Computed values

Ge3Si3N8 (Cc, No. 9), substitutional In impurity at the Ge site (site 3 of 3), sublattice concentration 1/6 by DFT-PBE => unit-cell edge length a 8.169 Å, cell parameter along the b axis 14.27 Å, unit-cell parameter c 5.827 Å, average bond length at the dopant site (4 nearest neighbors) 2.068 Å, volume change per atom 3.495 %